compound  symmetry  functional  ΔEf [eV/atom]  expt.
Cr3PtN  P-4m2, tetragonal  DFT-r2SCAN  -0.52  -
ordered TeI0.5Br0.5  C2/m, monoclinic  r2SCAN+D4  -0.17  -
sodium azanide  P4222, tetragonal  DFT-r2SCAN  -0.41  NaNH2 (Fddd): formation enthalpy -123.8 kJ/mol, or -0.3208 eV/atom (298.15 K)
molybdenum nickel boride  P4/mbm, tetragonal  DFT-r2SCAN  -0.44  -